When a Pd_Zn center in cubic MgZn7Se8 (F-43m) (ordered alloy, Wyckoff position 4b, coordinated by 4 Se at an average distance of 2.47 Å) is calculated with r²SCAN, the d_min(Pd–Se), q = 0 is 2.53 Å, the magnitude of the Pd displacement from its lattice site for defect charge 0 is 0.08 Å, the d_min(Pd–Se), q = -1 is 2.51 Å and the magnitude of the Pd displacement from its lattice site for defect charge -1 is 0.04 Å.